| Crystal | Symmetry | Case | Theory | Remark | Density of states within about 0.2 eV of the Fermi level [states/eV per atom] |
|---|---|---|---|---|---|
| Ca$_{2}$Au$_{2}$Pb intermetallic | P4/mbm, tetragonal | (100)-oriented surface, t$_{film}$ = 7.8 Å | PBE+D3(BJ) | doubtful | 0.566 |
| pyrite-type gold diantimonide(001) | - | t$_{film}$ = 13.6 Å | r2SCAN+D4 | - | 0.359 |
| thorium monoantimonide | - | (001) surface slab, approximately 13 Å thick, with As on the outermost Sb sites | DFT (PBEsol) | - | 0.827 |
| InGaNAs | R3m | - | r2SCAN meta-GGA | - | 0.075 |